We ran r²SCAN+D4 on triclinic Te2O3F2 (space group #2) and found that its net magnetic moment is 0.0 μB per atom.